Simulation summary

NiBiNO (P4/nmm), at 3 GPa / PBEsol+DMFT / largest long-lived d-shell local moment in the paramagnetic state 0.042 μ_B / largest unscreened (instantaneous) d-shell local moment 1.059 μ_B / m*/m$_{band}$ 1.158